| Formula | Symmetry | System | Method | Remark | Result | experiment |
|---|---|---|---|---|---|---|
| chalcopyrite MgSiAs2 | I-42d | - | LDA | - | ΔHf -0.31 eV per atom | - |
| ZrTa3Si4Te4 | I4mm | -1.2% biaxial strain in the (001) plane | r²SCAN+D3(BJ) | - | DOS within ~0.4 eV of EF 0.348 states/eV per atom; total energy per atom referenced to zero strain 4.333 meV/atom; average in-plane stress (tensile positive) -2.792 GPa | - |
| Al2 Mg1 Se4 | I-42m | - | HSE06+BSE | - | n_BSE(589 nm) 2.532 | - |
| Ta2Ti3Mn | R-3m | - | HSE06 | - | ΔHf 0.20 eV per atom | - |
| Al3 As4 Ga1 In2 P2 | Cm | P = 1 GPa | HSE06 | - | lowest Γ-point phonon frequency excluding acoustic modes (imaginary reported as negative) 42.79 cm-1 | - |
| Br2 Cl4 Cs2 S1 | I4/mmm | - | r²SCAN | - | electron band mass 0.60 m0 | - |
| I3 K1 V1 | P63/mmc | - | B3LYP | not the ground state; without LO-TO splitting | highest Γ-point phonon frequency 212 cm-1 | - |
| As2 Ge1 In2 Sn1 | P1 | - | r²SCAN | - | DOS within ~0.2 eV of EF 0.119 states/eV per atom | - |
| ordered Ga0.5Al0.5N | P4/nmm | P = 4 GPa | r²SCAN+D3(BJ) | - | computed band gap Eg 2.73 eV | - |
| In1 Nb3 | Pm-3n | ε_biax = +1% in the (110) plane, all other strains zero | LDA (VWN) | - | computed band gap Eg 0.00 eV | unstrained In1 Nb3 (Pm-3n): band gap = 0 eV (a metal, no gap) |
| Pd1 V5 | Cmmm | P = 4.5 GPa | MEAM (force field) | doubtful: it relaxed to a cell whose proportions differ from the given one's by over 8%; without LO-TO splitting | highest Γ-point phonon frequency 302 cm-1 | - |
| Al3 Rh1 Ru3 Ta1 | Amm2 | - | r²SCAN | - | ΔHf -0.87 eV per atom | - |
| Ta1 V1 W2 | P2/m | - | SG4 | - | DOS within ~0.2 eV of EF 0.865 states/eV per atom; avg. Fermi velocity vF 4.670 10⁵ m/s | - |
| Al1 Cu2 Ti1 | P63/mmc | - | HISS | - | computed band gap Eg 0.00 eV | - |
| Ba2 Hg1 In1 | Fm-3m | - | r²SCAN | - | volume 37.7 Å3/atom | - |
| ZrCdGa2 | P4/mmm | - | r²SCAN | - | density 7.813 g cm⁻³; average distance from each atom to its closest neighbor 2.930 Å; a 4.253 Å; c lattice constant 4.031 Å; average of the 12 shortest interatomic distances from the Zr site 2.956 Å | - |